Calculated properties

formula	symmetry	system	theory	result
Sc7Ge3S4	#139	-	DFT-r2SCAN	formation energy -1.61 eV per atom
SrCa3Se4	#166	-	r2SCAN+rVV10	density 4.04 g/cm³; energy above competing phases 8 meV/atom; cohesive energy 4.76 eV/atom
Na2CdTiSe4	#7	-	DFT-HSE06	calculated least direct gap 2.61 eV; calculated band gap with spin-orbit coupling 2.46 eV
Fe2PdPt	#123	(100) facet	DFT-r2SCAN	surface energy 2.13 J/m²